Calculated properties

amorphous InGaZnO4 of low density (5.53 g/cm³), In atom (neighbours O at 2.14, 2.16, 2.20, 2.25 and 2.45 Å; H at 1.80 Å; nearest metal Ga at 3.10 Å; 1.8 Å from the defect) at an O vacancy holding one H (charge -1; as H on metal; the missing O was bonded to 2 In and 1 Zn; nearest metals In at 2.0 Å, In at 2.1 Å, Zn at 2.7 Å, Zn at 3.5 Å and In at 3.6 Å)
functional: LAK on r2SCAN geometries
remark: such values missed their lab check, which had only other elements; a learned potential made the glass; it may ionize in a larger cell; metals trap two of the electrons, and in HSE06 such forms are almost never as stable as charge +1
indium-115 quadrupolar coupling C_Q: -234 MHz
quadrupolar asymmetry parameter η_Q: 0.58

amorphous phase of In-Ga-Zn-O with 10:1:1 cation stoichiometry, In atom (bonded to 5 O; 3.79 Å from the defect) at an O vacancy holding one H (charge -1; as H on metal; the missing O was bonded to 3 In; nearest metals In at 2.1 Å, In at 2.2 Å, In at 2.4 Å, Ga at 2.9 Å and In at 3.5 Å)
functional: HSE06 on r2SCAN geometries
remark: such values missed their lab check, which had only other elements; a learned potential made the glass; it may ionize in a larger cell; metals trap two of the electrons, and in HSE06 such forms are almost never as stable as charge +1; includes a lasting rearrangement of the glass
indium-115 quadrupolar coupling C_Q: 236 MHz

In2O3 (amorphous), In atom (bonded to 5 O at 2.06 to 2.34 Å), quenched structure 4, no defects
functional: HSE06 on r2SCAN geometries
remark: such values missed their lab check, which had only other elements; a learned potential made the glass
indium-115 quadrupolar coupling C_Q: -203 MHz

amorphous phase of In-Ga-Zn-O with 4:1:1 cation stoichiometry, In atom (bonded to 5 O; 3.24 Å from the defect) at an O vacancy holding two H (charge 0; as two H on metals; the missing O was bonded to 2 In, 1 Ga and 1 Zn; nearest metals Ga at 2.0 Å, In at 2.4 Å, Zn at 2.4 Å, In at 2.5 Å and In at 3.2 Å)
functional: LAK on r2SCAN geometries
remark: such values missed their lab check, which had only other elements; a learned potential made the glass
indium-115 quadrupolar coupling C_Q: 300 MHz

amorphous phase of In-Ga-Zn-O with 4:2:3 cation stoichiometry, In atom (bonded to 5 O; 2.58 Å from the defect) at interstitial H (charge +1; as a hydroxyl; nearest metals In at 2.6 Å, In at 2.6 Å, In at 2.7 Å, Ga at 2.8 Å and In at 3.0 Å)
functional: LAK on r2SCAN geometries
remark: such values missed their lab check, which had only other elements; a learned potential made the glass
indium-115 quadrupolar coupling C_Q: 228 MHz

amorphous phase of In-Ga-Zn-O with 3:1:1 cation stoichiometry, In atom (bonded to 4 O and 1 H; to 5 O without the defect; 2.14 Å from the defect) at interstitial H (charge -1; as H on metal; nearest metals In at 1.7 Å, In at 2.1 Å, In at 3.1 Å, In at 3.5 Å and Ga at 4.0 Å)
functional: HSE06 on r2SCAN geometries
remark: such values missed their lab check, which had only other elements; a learned potential made the glass; usually not the lowest form at this charge; includes a lasting rearrangement of the glass
indium-115 quadrupolar coupling C_Q: 225 MHz

amorphous In-Ga-Zn oxide (In:Ga:Zn = 1:3:6), In atom (bonded to 5 O and 1 H; to 6 O without the defect; 2.05 Å from the defect) at an O vacancy holding one H (charge +1; as H on metal; the missing O was bonded to 2 In, 1 Ga and 1 Zn; nearest metals In at 1.8 Å, Zn at 2.2 Å, Ga at 2.2 Å, In at 2.5 Å and Zn at 3.4 Å)
functional: r²SCAN
remark: such values missed their lab check, which had only other elements; a learned potential made the glass; includes a lasting rearrangement of the glass
indium-115 quadrupolar coupling C_Q: -198 MHz
quadrupolar asymmetry parameter η_Q: 0.53

amorphous In-Ga-Zn oxide (In:Ga:Zn = 2:1:1), In atom (bonded to 5 O at 2.04 to 2.18 Å), defect-free, quenched sample 6
functional: r2SCAN with semicore states
remark: such values missed their lab check, which had only other elements; a learned potential made the glass
indium-115 quadrupolar coupling C_Q: 272 MHz

amorphous In-Zn oxide (In:Zn = 5:1), In atom (bonded to 6 O at 2.16 to 2.35 Å), defect-free, quenched sample 2
functional: r²SCAN
remark: such values missed their lab check, which had only other elements; a learned potential made the glass
indium-115 quadrupolar coupling C_Q: 142 MHz
quadrupolar asymmetry parameter η_Q: 0.68

amorphous indium zinc oxide with an atomic In:Zn ratio of 2:1, In atom (with a share of the trapped electrons; neighbours O at 2.03, 2.18, 2.18 and 2.39 Å; nearest metal In at 2.83 Å; 1.65 Å from the defect) at an O vacancy (charge 0; the missing O was bonded to 3 In; nearest metals In at 1.6 Å, In at 2.0 Å, In at 2.3 Å, In at 3.6 Å and In at 3.6 Å)
functional: HSE06 on r2SCAN geometries
remark: such values missed their lab check, which had only other elements; a learned potential made the glass; it may ionize in a larger cell
indium-115 quadrupolar coupling C_Q: -256 MHz
quadrupolar asymmetry parameter η_Q: 0.51